Calculations on an O atom (bonded to 1 Ga and 3 Zn at 1.86 to 2.19 Å) in amorphous In-Ga-Zn oxide (In:Ga:Zn = 1:1:2) (defect-free, quenched sample 4) with r2SCAN meta-GGA (remark: such values missed their lab check; a learned potential made the glass; the sign means little, as η is near 1) yield a C_Q (e²qQ/h) of ¹⁷O of -2.97 MHz and an EFG asymmetry parameter η of 0.98.
With LAK on r2SCAN geometries, we obtain for a Zn atom (neighbours O at 1.88, 1.91, 2.09 and 2.18 Å; nearest metal Ga at 2.90 Å; 5.64 Å from the defect) at an O vacancy holding one H (charge 0; as H on metal; the missing O was bonded to 1 In and 2 Ga; nearest metals In at 2.0 Å, Zn at 2.2 Å, In at 3.1 Å, Ga at 3.2 Å and Ga at 3.2 Å) in amorphous In-Ga-Zn oxide (In:Ga:Zn = 2:3:1) (remark: a learned potential made the glass; this form is never the stable one in HSE06) a l = 0 component of the spin population in the atom's PAW augmentation sphere of 0.006 electrons, a p-electron spin moment of the atom within its PAW sphere of 0.020 electrons and an atomic d spin population ρd within the PAW radius of 0.029 electrons.